Computed values

- amorphous indium zinc oxide with an atomic In:Zn ratio of 1:2, O atom (bonded to 2 In and 2 Zn; 3.19 Å from the defect) at interstitial H (charge -1; as H on metal; nearest metals Zn at 1.7 Å, Zn at 1.8 Å, In at 2.9 Å, Zn at 3.0 Å and Zn at 3.2 Å): r2SCAN (remark: such values missed their lab check; a learned potential made the glass; usually not the lowest form at this charge) ¹⁷O QCC (C_Q) -2.47 MHz, asymmetry parameter η of the electric field gradient tensor 0.71
- amorphous In-Ga-Zn-O (In:Ga:Zn = 1:4:1), O atom (bonded to 1 In, 2 Ga and 1 Zn; 2.77 Å from the defect) at interstitial H (charge -1; as H on metal; nearest metals Ga at 1.6 Å, Ga at 1.8 Å, Zn at 2.8 Å, Ga at 3.1 Å and In at 3.2 Å): LAK on r2SCAN geometries (remark: such values missed their lab check; a learned potential made the glass; usually not the lowest form at this charge; the sign means little, as η is near 1) ¹⁷O QCC (C_Q) 1.86 MHz